Calculated properties

| compound | symmetry | system | theory | remark | result | experiment |
|---|---|---|---|---|---|---|
| AuSb3O6 | P2/m | at 15 GPa | PBEsol | - | a 3.669 Å; lattice constant b 5.454 Å; cell length c 6.530 Å; theoretical density 8.636 g/cc; average nearest-neighbour interatomic distance 2.069 Å; minimum first-shell coordination distance d_min of O 1.979 Å | - |
| AlPt12Fe3 | P4/mmm, no. 123 | (001)-plane biaxial strain: +0.75% | PBEsol+DMFT | - | calculated bandgap 0.00 eV | - |
| Bi8AuPt3 | R-3, no. 148 | in the Pt3AuSb8 lattice | r²SCAN | - | near-Fermi-level density of states (DOS, window half-width ≈ 0.4 eV) 0.300 states/eV per atom | - |
| RhAgCs2F6 | Fm-3m, no. 225 | - | PBEsol | doubtful | hole effective mass (harmonic mean over directions) 7.146 m0 | - |
| WO3 | Pbcn, no. 60 | (001)-plane biaxial strain: -3% | HSE06 | doubtful: the result may have an error that comes from the set-up or the analysis | m_e* 0.39 m0 | unstrained WO3 (P21/c): electron mass = 0.9 m_e (298 K, approximate value) |
| TiKCs2F6 | Fm-3m, no. 225 | biaxially strained by -2.25% in the (111) plane, cell otherwise fixed | MS-PBEl | - | calculated bandgap 0.00 eV | - |
| Cs2InH5 | P4/mmm | +2% uniaxial strain along [110], other dimensions held | BLYP | doubtful | hole effective mass (harmonic mean over directions) 0.876 m0 | - |
| chalcopyrite AgAlS2 | I-42d | - | LDA | - | calculated E_g^dir 1.747 eV | band gap = 3.13 eV (chalcopyrite) |